compound; space group; system; functional; remark; result
α-gallium oxide; -; substitutional germanium impurity at the gallium site (Ge(Ga)), q = +1, defect density 1×10²⁰ cm⁻³, without phonon-carrier scattering, orientational average; PBEsol (partly with r2SCAN force constants) + T-matrix and Boltzmann transport; "the same calculation in r2SCAN missed its lab check on dopants that give free carriers; the defect's scattering is probably a little low"; "phonon thermal conductivity at 300 K with mean free paths limited to 20 nm by boundary scattering 5.64 W/mK; phonon thermal conductivity at 300 K with mean free paths limited to 100 nm by boundary scattering 8.69 W/mK; phonon thermal conductivity at 300 K with mean free paths limited to 1000 nm by boundary scattering 12.7 W/mK"
polar Pca2₁ HfO2 with cation-site fractions of 12.5% La and 6.25% W; -; zero stress, single Hf26La4W2O64 SQS, single domain, axis 1 ∥ long axis, axis 3 ∥ P (fluorite reference); r2SCAN+rVV10; not checked against measurements; "elastic constant C11 288 GPa; elastic constant C22 345 GPa; elastic constant C33 346 GPa; elastic constant C23 128 GPa; elastic constant C13 94 GPa; elastic constant C12 122 GPa"
atomic N adsorbed on W(110), with half a layer of O in threefold hollows (2×1); -; at an adsorbate coverage of 0.88 per square nanometre; RPBE; "not checked against measurements; a bond of the surface opens"; "adsorption energy (negative if bound) -5.96 eV; ΔE_ads relative to ½ N2(g) -0.89 eV"
ZB gallium arsenide; -; substitutional antimony impurity at the gallium site (Sb(Ga)), 1 × 10²⁰ cm⁻³ defects in the +1 charge state, 1 unpaired electron each, excluding scattering by free carriers; HSE06 (partly with r2SCAN force constants) + T-matrix and Boltzmann transport; "the same calculation in r2SCAN missed its lab check on dopants that give free carriers; the defect's scattering is probably a little low; leaves out scattering by the defect's spin or reorientation; from a small supercell, whose images affect the defect strongly"; "average rate of phonon scattering by defects at 0.5 THz 0.26 ns⁻¹; average rate of phonon scattering by defects at 1 THz 9.3 ns⁻¹; average rate of phonon scattering by defects at 1.5 THz 250 ns⁻¹; average rate of phonon scattering by defects at 2 THz 84 ns⁻¹; average rate of phonon scattering by defects at 3 THz 42 ns⁻¹; average rate of phonon scattering by defects at 4 THz 10 ns⁻¹"
an isolated pair of neutral Y and Tc atoms; -; lowest electronic state found, classical scattering by the repulsive part of the potential, by centre-of-mass energy; scalar-relativistic r2SCAN; not checked against measurements; "diffusion cross-section Q⁽¹⁾ at E = 100 eV 4.48 Å²; diffusion cross-section Q⁽¹⁾ at E = 300 eV 2.99 Å²; diffusion cross-section Q⁽¹⁾ at E = 1000 eV 1.71 Å²; diffusion cross-section Q⁽¹⁾ at E = 3000 eV 0.890 Å²"
polar o-Hf0.5Zr0.5O2 with 6.25% of the cations replaced by Al and 1.56% of the O sites left vacant as compensation; -; film constrained in plane to the (111) net of the polar phase, biaxially strained by +1%, own lowest-energy orientation, alloy modeled by one Hf15Zr15Al2O63 SQS; r2SCAN; not checked against measurements; "shortest axis of the pseudocubic unit cell 5.043 angstrom; intermediate pseudo-cubic cell parameter 5.073 angstrom; longest edge of the pseudocubic cell 5.290 angstrom"
YRh5; P6/mmm; cell and coordinates from the r²SCAN meta-GGA; r2SCAN+SOC + Boltzmann transport with a constant mean free path; not checked against measurements; "transverse ordinary magnetoresistance Δρ/ρ0 (three-axis mean, B × mean free path = 100 T·nm) 2.9 %; transverse ordinary magnetoresistance Δρ/ρ0 (three-axis mean, B × mean free path = 1000 T·nm) 58 %; orbital Δρ∥/ρ0 averaged over three axes at Bℓ = 100 T·nm 1.2 %; orbital Δρ∥/ρ0 averaged over three axes at Bℓ = 1000 T·nm 20 %"
gas-phase dissociative ionization e⁻ + AlCl(OiPr) → Al(OiPr) + Cl⁺ + 2 e⁻; -; -; B2GP-PLYP-D3(BJ)//ωB97X-D3(BJ); not checked against measurements; minimum energy thermochemically required for the reaction at 0 K 15.86 eV
gaseous TaCl4(NMe2); -; name: tetrachloro(dimethylamido)tantalum; binary-encounter-Bethe (BEB) theory on Hartree-Fock orbitals with an ωB97M-V threshold; "not checked against measurements; Hartree-Fock's electronic state may differ from DFT's"; "ionization rate constant Kiz for Maxwellian electrons at Te = 2 eV 3.6e-16 m³/s; ionization rate constant Kiz for Maxwellian electrons at Te = 3 eV 3.5e-15 m³/s; ionization rate constant Kiz for Maxwellian electrons at Te = 5 eV 2.6e-14 m³/s; ionization rate constant Kiz for Maxwellian electrons at Te = 10 eV 1.5e-13 m³/s"
coherent epitaxial V film on Co(0001); -; -; rev-vdW-DF2; "the same calculation in r2SCAN+rVV10 missed its lab check on wetting; the program warned about an electronic state"; per-atom atomization energy of the first adsorbed monolayer, to free atoms and the bare substrate 5.21 eV
gas-phase dissociative electron attachment e⁻ + ScH(OMe)2 → Sc(OMe)2 + H⁻; -; -; CCSD(T)//ωB97X-D3(BJ); not checked against measurements; minimum energy thermochemically required for the reaction at 0 K 2.38 eV
alpha-quartz silica; P3221; substitutional phosphorus impurity at the silicon site next to a substitutional boron impurity at the silicon site (P(Si)–B(Si)), ground-state configuration in each charge state; HSE06; not checked against measurements; "ΔV_rel (q = +1, EF = EV) -29.8 Å^3; trace of the relaxation volume tensor for q = +1, EF at the CBM -12.9 Å^3"
bixbyite indium oxide; -; oxygen self-interstitial next to a substitutional tin impurity at the indium site (O(i)–Sn(In)), In site (6 × O, 2.13–2.23 Å), q = -1; r2SCAN; -; "O Bader charge (one atom, 1.0 Å from the defect center) -1.27 e; O Bader charge averaged over 3 atoms located 2.1 Å from the center of the defect -1.29 e; O Bader charge (one atom, 2.6 Å from the defect center) -1.29 e; In Bader charge averaged over 3 atoms located 2.8 Å from the center of the defect 1.96 e; O Bader charge (one atom, 2.9 Å from the defect center) -1.28 e; O Bader charge (one atom, 3.2 Å from the defect center) -1.28 e"
zinc-blende GeSi; F-43m; Cr on Si's site; r2SCAN with HSE06 band edges; "less sure for a partly filled d or f shell; this method missed its lab check"; "(-/0) CTL above the VBM 0.77 eV; (-/0) CTL below the CBM 0.33 eV"
near-interfacial V_O defect with one S atom added, a-HfO2 on a-InGaZn4O7; -; 0.6 Å from interface 1 on the amorphous InGaZn4O7 side; r2SCAN; "one site in one model; the glass itself may hold the carrier; includes a wider rearrangement of the stack; the same calculation in HSE06 missed its lab check"; ε(+2/0) − E_VBM, a-InGaZn4O7 1.02 eV
Cl-modified Cu(100) (1.0 Cl nm⁻² added to the bare surface); -; recoil ejection of Cl from the surface, Cl knocked outward at 0° to the surface normal, no atom higher, 4 Cl-Cu bonds to the substrate, 1.01 nm² supercell at 0 K; r2SCAN molecular dynamics; "not checked against measurements; the fragment may still share charge with the slab where its flight was stopped"; est. post-escape outward K.E. of Cl (recoil energy 3.771 eV) 0.10 eV